Simulation summary

crystal	case	method	remark	quadrupole coupling C_Q of ¹⁷O [MHz]
amorphous phase of InGaZnO₄ (3 K/ps quench)	O atom (bonded to 1 In, 1 Ga and 1 Zn at 1.82 to 2.01 Å), non-defective cell, melt-quench realization 8	r²SCAN with semicore states	such values missed their lab check; a learned potential made the glass	5.74